First-principles data

[GGA-PBEsol] monoclinic CsRb₂InBr₄ (#10), +3.6% [010] uniaxial strain (remark: without LO-TO splitting): highest phonon wavenumber at q = 0 (without LO–TO splitting) = 102 cm-1
[DFT-LDA] IBrCl2 (P-1), at 4 GPa (remark: without LO-TO splitting): highest phonon wavenumber at q = 0 (without LO–TO splitting) = 304 cm-1
[HSE] orthorhombic InPO₄ (#65) (remark: without LO-TO splitting): highest phonon wavenumber at q = 0 (without LO–TO splitting) = 899 cm-1
[SevenNet-0 (machine-learned potential)] tetragonal Y₄PdZn (#123) (remark: without LO-TO splitting): highest phonon wavenumber at q = 0 (without LO–TO splitting) = 144 cm-1
[AM05] NiAs-type MgTe (P63/mmc), -1.5% biaxial strain in the (11-20) plane (remark: without LO-TO splitting): highest phonon wavenumber at q = 0 (without LO–TO splitting) = 313 cm-1
[vdW-DF2] trigonal Sr₂SI₂ (#164) (remark: without LO-TO splitting): highest phonon wavenumber at q = 0 (without LO–TO splitting) = 208 cm-1
[r2SCAN+D3(BJ)] TeS2 (R-3m), -2% biaxial strain in the (0001) plane (remark: without LO-TO splitting): highest phonon wavenumber at q = 0 (without LO–TO splitting) = 315 cm-1
[HSE] cubic NbNi₅ (#216), at 6 GPa (remark: without LO-TO splitting): highest phonon wavenumber at q = 0 (without LO–TO splitting) = 472 cm-1